HfCl3(a) → HfCl2(a) + Cl(a) on HfN(100)-Hf/N by harmonic transition-state theory on rev-vdW-DF2 (remark: this method missed its lab check on barriers; the program warned about an electronic state) -> log10 of the forward rate constant in s⁻¹ (200 °C) 8.5, log10 of the forward rate constant in s⁻¹ (300 °C) 9.2, log10 of the forward rate constant in s⁻¹ (400 °C) 9.7, log10 of the backward rate constant in s⁻¹ (300 °C, per site at unit coverages) 7.8
reaction MoCp(CO)2(NO)* → MoCp(CO)(NO)* + CO* on Mo(110) precovered with 1.1 (Cp) per nm², lateral cell area: 1.75 nm² by harmonic transition-state theory on RPBE//rev-vdW-DF2 (remark: it may split as it lands; the barrier may be too high, as the path starts above the reactants' lowest state; may be too fast, as any rise to the separated fragments isn't counted) -> log10 of the forward rate constant in s⁻¹ (200 °C) 7.4, log10 of the forward rate constant in s⁻¹ (300 °C) 8.4, log10 of the forward rate constant in s⁻¹ (400 °C) 9.1